Calculated properties

| formula | method | shortest film–substrate distance [Å] | interface dipole [eV] |
|---|---|---|---|
| NaTl-type LiGa(110) on top of orthorhombic aluminum tantalate (010) | r²SCAN+rVV10 | 1.87 | 0.331 |